Calculated properties

Q: What does detailed balance with unit sticking on r2SCAN+rVV10//rev-vdW-DF2 give for the cyclo[CH2CH2CH2CH2CH2CH2] surface species on molybdenum (321) (remark: the same calculation in rev-vdW-DF2 missed its lab check on binding energies)?
A: The log10 of the desorption rate constant in s⁻¹ (200 °C) is 6.9, the log10 of the desorption rate constant in s⁻¹ (300 °C) is 8.4 and the log10 of the desorption rate constant in s⁻¹ (400 °C) is 9.4.